Computed values

| crystal | symmetry | system | functional | remark | ionization energy (IE) calculated with a semilocal XC functional [eV] | semi-local DFT electron affinity (EA) [eV] |
|---|---|---|---|---|---|---|
| Al₃SbTe₃ | #25 | (100) face | r²SCAN+rVV10 | - | 5.19 | 4.08 |
| Li₂CdSnS₄ | #31 | (110) face | r²SCAN+rVV10 | - | 6.21 | 3.64 |
| Tm₂MgCS₂ | #164 | (011̄2) face, against: TiO2 | r²SCAN+rVV10 | 4f levels left out | 4.22 | 3.46 |
| MgInF₃ | #221 | (100) face | r²SCAN+rVV10 | about 0.3 eV less on a face of like energy | 5.35 | 2.29 |